r2SCAN+rVV10 predicts that ZrPtS₂Se₂ (space group C2/m) has a theoretical smallest direct gap of 0.671 eV.